Calculated properties

tetragonal Mn$_{2}$V$_{3}$Pt$_{2}$Ni$_{3}$ (P4/mmm, tetragonal)
functional: r2SCAN
remark: doubtful
polycrystalline shear wave velocity: 2.808 km/s
Debye temperature (elastic): 394.9 K

orthorhombic TaRh (Pmma, orthorhombic)
functional: r2SCAN
D$_{calc}$: 15.08 g/cm3
mean nearest-neighbour distance: 2.746 Å
a: 13.70 Å
lattice constant b: 2.848 Å
c-axis lattice parameter: 4.807 Å
⟨d$_{NN}$⟩ (Rh site, 12-fold coordination): 2.807 Å

orthorhombic NiRuAl$_{3}$ (Cmmm, orthorhombic)
functional: r2SCAN+rVV10
formation energy from the elements: -0.60 eV/atom

MnGe4S5 (I4), spins alternating (110) planes
functional: CAM-B3LYP
net magnetization: 0.00 μ_B/atom

tetragonal TiNi$_{2}$Ga (P4/mmm, tetragonal)
functional: HSE06
lowest ω$_{opt}$(Γ) (< 0 if imaginary): 139.1 1/cm

orthorhombic RuRhCo$_{6}$ (Pmm2, orthorhombic), ε$_{biax}$ = +1% in the (001) plane
functional: r2SCAN
calculated bandgap energy: 0.00 eV

orthorhombic RuPd$_{4}$NiSi$_{3}$ (Amm2, orthorhombic)
functional: r2SCAN
formation energy from the elements: -0.57 eV/atom

monoclinic Mg$_{2}$SnZnO$_{4}$ (P2/m, monoclinic), at p = 16 GPa
functional: PET-OMAD-S (machine-learned potential)
volume: 10.2 Å³ per atom

tetragonal FeRh$_{3}$Al$_{2}$ (P4/mmm, tetragonal), ε$_{biax}$ = -2.4% in the (001) plane, all other strains zero
functional: rSCAN
net magnetization: 0.73 μ_B/atom

orthorhombic HfV$_{2}$C$_{2}$ (Immm, orthorhombic)
functional: MS-B86bl
density of states within about 0.2 eV of the Fermi energy: 0.338 states/eV per atom

α-CF4 (C2/c), at 6 GPa
functional: r2SCAN+D3(BJ)
electron band mass: 0.65 mₑ

monoclinic C$_{16}$H$_{10}$ZnN$_{4}$S$_{4}$ (C2, monoclinic)
functional: rVV10
remark: doubtful
electron band mass: 3.37 mₑ

orthorhombic Rh$_{5}$Cu$_{2}$ (Immm, orthorhombic), [001] axis strained uniaxially by +2.4%
functional: PBEsol
calculated bandgap energy: 0.00 eV

Na2CdMnCl6 (R3)
functional: r2SCAN
net magnetization: 0.50 μ_B/atom

tetragonal AgPbSeF (P4/nmm, tetragonal)
functional: PBEsol
m$_{h}$* (harmonic average over directions): 0.510 mₑ

Na3Cu3Zn2NiO6 (P31m)
functional: PBEsol+SOC
density of states within about 0.4 eV of the Fermi energy: 0.443 states/eV per atom
highest spin moment of any atom: 1.206 μ_B
maximum absolute local orbital moment: 0.222 μ_B

LiCd2GaS4 (I-4), +4.5% biaxial strain in the (001) plane
functional: GLLB-SC
m$_{h}$* (harmonic average over directions): 0.621 mₑ

tetragonal TiAg$_{2}$Al (P4/mmm, tetragonal), lattice fixed to that of TiCu$_{2}$Al
functional: PBEsol
remark: without LO-TO splitting
highest optical phonon frequency at Γ: 362 1/cm

triclinic ordered Ir$_{2}$Te$_{1.25}$S$_{1.75}$ (P1, triclinic), ε$_{biax}$ = -2.4% in the (001) plane
functional: r2SCAN
median energy of optical transitions: 2.478 eV
E(ε) − E(0): 23.15 meV per atom
average in-plane stress (σ$_{xx}$ + σ$_{yy}$)/2 (tensile > 0): -8.390 GPa

monoclinic CoPd$_{2}$IrGe$_{8}$ (C2, monoclinic)
functional: r2SCAN
density of states within about 0.4 eV of the Fermi energy: 0.293 states/eV per atom

orthorhombic In$_{2}$Ga$_{2}$BAs$_{5}$ (Imm2, orthorhombic), Imm2 chemical order, 60% hetero-pairs
functional: HSE06
total-energy difference E − E(ordered I-4m2): -3.454 meV per atom

rhombohedral SnBiSe$_{3}$ (R-3, rhombohedral), ε$_{biax}$ = +1.6% in the (0001) plane
functional: PET-OMat-S+D3(BJ) (machine-learned potential)
volume: 29.0 Å³ per atom

monoclinic Na$_{2}$Se$_{5}$ (C2/m, monoclinic)
functional: evGW0@r2SCAN
calculated bandgap energy: 1.39 eV

SrCaMg2Ag4 (Pmm2), +1.2% biaxial strain in the (010) plane
functional: PET-MAD-S 1.6 (machine-learned potential)
volume: 25.0 Å³ per atom